{"formula": "GdNi4Sn", "sg": "Cmmm", "xc": "PET-OMat-S (machine-learned potential)", "shear modulus (VRH average) [GPa]": 58.38, "aggregate Young's modulus Y (VRH) [GPa]": 151.8, "Poisson's ratio (Hill)": 0.300, "polycrystalline longitudinal sound velocity [km/s]": 4.728, "aggregate shear-wave velocity VS [km/s]": 2.526, "Debye temperature from elastic constants [K]": 337.3}
{"formula": "Ba2AgP (barium silver phosphide)", "sg": "R-3m, #166", "xc": "WC", "calculated minimum direct energy gap [eV]": 0.815}
{"formula": "W2AlC", "sg": "P63/mmc", "case": "-2.25% biaxial strain in the (10-10) plane", "xc": "DFT-HSE06", "minimum optical phonon frequency ω_min at the Γ point (imaginary modes negative) [cm^-1]": 62.22}
{"formula": "ruthenium monosilicide", "sg": "F-43m, #216", "xc": "DFT (LDA)", "ΔEf [eV atom⁻¹]": 0.41, "experiment": "RuSi (phase not stated): formation enthalpy -67 kJ/mol (298 K)"}